Calculated properties

crystal  space group  case  theory  remark  result
InAl$_{2}$N$_{3}$  -  (11$\bar{2}$0)-oriented slab, thickness ≈ 10 Å, indices referred to the ordered cell, Sc substituted for the outermost In  DFT (r2SCAN)  -  calculated smallest valence-to-conduction band gap at the same k-point 1.991 eV
2H-SnS2  P-3m1  Sb substituting for Sn, 1 in 9  PBE+D3(BJ)  -  a-axis lattice constant 3.672 Å; c-axis lattice parameter 5.788 Å; average of the 6 shortest interatomic distances from the doping site 2.632 Å; lattice volume change on a per-atom basis 0.094 %
tetragonal hafnia  -  La-for-Hf substitution (LaHf), sublattice concentration 1/8  DFT-PBEsol  -  total spin moment per cell 0.999 μB; largest local spin magnetic moment μ$_{spin}$ 0.086 μB
Hf$_{2}$ZrTi$_{3}$C$_{2}$N$_{4}$  Amm2, No. 38  -  DFT-PBEsol  doubtful: the k-mesh, or the interpolation on it, may be too coarse  density of states N(E) averaged over approximately E$_{F}$ ± 0.4 eV 0.314 states/eV per atom
magnesium metasilicate ilmenite(0001)  -  9.1 Å thin film  RPBE+D3  -  EA 1.04 eV
HfZrBr$_{2}$Cl$_{6}$  P1, No. 1  -  DFT (LDA)  doubtful: it includes the strain energy of another functional's geometry  formation energy referenced to the P2 phases of HfZrCl$_{8}$ and HfZrBr$_{8}$ -2.528 meV/atom
double perovskite strontium aluminum tantalate  Fm$\bar{3}$m, No. 225  neutral antisite Al on the Ta sublattice (AlTa), 40-atom supercell, referenced to the pure elements  PET-OMat-S (machine-learned potential)  -  formation energy 4.53 eV
maslovite (PtBiTe)  -  -  DFT (r2SCAN)  -  a-axis lattice constant 6.724 Å
InGa$_{2}$N$_{3}$  P3m1, No. 156  Mg-for-Ga substitution (MgGa) (site 2 of 4), dopant: Mg, 8.33%  DFT-PBEsol  -  a-axis lattice constant 3.298 Å; c-axis lattice parameter 16.22 Å; average of the 4 shortest interatomic distances from the doping site 2.090 Å; lattice volume change on a per-atom basis 0.323 %
CrNbS$_{4}$  P$\bar{6}$m2, No. 187  Co-for-Cr substitution (CoCr), sublattice concentration 1/4  DFT (LDA)  -  density of states N(E) averaged over approximately E$_{F}$ ± 0.4 eV 0.624 states/eV per atom; largest local spin magnetic moment μ$_{spin}$ 0.001 μB
LiMoC$_{2}$(11$\bar{2}$0)  R$\bar{3}$m, No. 166  6.1 Å thin film  DFT (LDA)  -  work function φ 4.86 eV
ordered Hf$_{0.5}$Ti$_{0.5}$Ge(010)  Amm2, No. 38  5.6 Å thin film  DFT (LDA)  -  surface energy 1.91 J/m²